DFT (r2SCAN) predicts that BaNiIrCu (R3m) has a reflectance at a wavelength of 450 nm of 55 %, a reflectance at a wavelength of 550 nm of 52 %, a reflectance at a wavelength of 633 nm of 51 % and a reflectance at a wavelength of 650 nm of 50 %.
DFT (r2SCAN) gives SrLaNi2Sn4 (Amm2) a reflectance at a wavelength of 450 nm of 44 %, a reflectance at a wavelength of 550 nm of 44 %, a reflectance at a wavelength of 633 nm of 46 % and a reflectance at a wavelength of 650 nm of 46 %.
DFT (r2SCAN) predicts that the lanthanum nickel indium antimonide La2Ni4InSb3 (P-4m2, tetragonal) has a reflectance at a wavelength of 450 nm of 39 %, a reflectance at a wavelength of 550 nm of 45 %, a reflectance at a wavelength of 633 nm of 47 % and a reflectance at a wavelength of 650 nm of 47 %.
DFT (r2SCAN) predicts that the barium indium germanide Ba2In3Ge (Pmm2, orthorhombic) has a reflectance at a wavelength of 450 nm of 46 %, a reflectance at a wavelength of 550 nm of 42 %, a reflectance at a wavelength of 633 nm of 49 % and a reflectance at a wavelength of 650 nm of 49 %.
DFT (r2SCAN) gives the lanthanum rhodium tin phosphide La2Rh4SnP3 (P-4m2, tetragonal) a reflectance at a wavelength of 450 nm of 44 %, a reflectance at a wavelength of 550 nm of 46 %, a reflectance at a wavelength of 633 nm of 48 % and a reflectance at a wavelength of 650 nm of 48 %.
DFT (r2SCAN) predicts that Hf2Pd3 (Cmcm) has a reflectance at a wavelength of 450 nm of 34 %, a reflectance at a wavelength of 550 nm of 38 %, a reflectance at a wavelength of 633 nm of 40 % and a reflectance at a wavelength of 650 nm of 40 %.
DFT (r2SCAN) gives Ba3In2Al2 (C2/m) a reflectance at a wavelength of 450 nm of 47 %, a reflectance at a wavelength of 550 nm of 42 %, a reflectance at a wavelength of 633 nm of 46 % and a reflectance at a wavelength of 650 nm of 47 %.
DFT (r2SCAN) predicts that the magnesium tin silicide Mg5Sn2Si2 (Cmce, orthorhombic) has a reflectance at a wavelength of 450 nm of 65 %, a reflectance at a wavelength of 550 nm of 62 %, a reflectance at a wavelength of 633 nm of 62 % and a reflectance at a wavelength of 650 nm of 63 %.
DFT (r2SCAN) predicts that Au5Zn2Ga2 intermetallic (C2/m, monoclinic) has a reflectance at a wavelength of 450 nm of 68 %, a reflectance at a wavelength of 550 nm of 69 %, a reflectance at a wavelength of 633 nm of 70 % and a reflectance at a wavelength of 650 nm of 70 %.
DFT (r2SCAN) gives Ir5Al intermetallic (Cmmm, orthorhombic) a reflectance at a wavelength of 450 nm of 64 %, a reflectance at a wavelength of 550 nm of 66 %, a reflectance at a wavelength of 633 nm of 68 % and a reflectance at a wavelength of 650 nm of 68 %.
DFT (r2SCAN) predicts that CeSc3Ru3 (R3m) has a reflectance at a wavelength of 450 nm of 53 %, a reflectance at a wavelength of 550 nm of 54 %, a reflectance at a wavelength of 633 nm of 55 % and a reflectance at a wavelength of 650 nm of 55 %.
DFT (r2SCAN) gives La3Pd7Ge4 (C2/m) a reflectance at a wavelength of 450 nm of 48 %, a reflectance at a wavelength of 550 nm of 50 %, a reflectance at a wavelength of 633 nm of 48 % and a reflectance at a wavelength of 650 nm of 48 %.